Computed values

rVV10 gives C4H6AuF6N2P (No. 205) (remark: doubtful) a reciprocal of the direction-averaged inverse hole effective mass of 4.517 m_0. PBEsol gives Sc2S2Te (No. 71) (+1.5% biaxial strain in the (001) plane) a reciprocal of the direction-averaged inverse hole effective mass of 0.259 m_0, an energy relative to the unstrained structure of 4.170 meV atom⁻¹ and a mean in-plane stress (negative in compression) of 1.952 GPa. HISS gives C12H12Cl4N2Pd (No. 2) (remark: doubtful) a reciprocal of the direction-averaged inverse hole effective mass of 2.487 m_0. mBJ predicts that Mg4SSe2Te (Aem2) (remark: doubtful) has a reciprocal of the direction-averaged inverse hole effective mass of 0.793 m_0. rSCAN gives post-aragonite CaCO3 (Pmmn) (at 6 GPa) a reciprocal of the direction-averaged inverse hole effective mass of 1.359 m_0. HSE03 predicts that LiAgAl2Se4 (No. 121) (remark: doubtful) has a reciprocal of the direction-averaged inverse hole effective mass of 0.995 m_0. r2SCAN gives Pb3SnTe4 (C2/m) (+1% biaxial strain in the (001) plane) (remark: doubtful) a reciprocal of the direction-averaged inverse hole effective mass of 0.103 m_0. WC gives Ba2SeH2 (No. 139) (-1.6% uniaxial strain along [100]) (remark: doubtful) a reciprocal of the direction-averaged inverse hole effective mass of 1.916 m_0.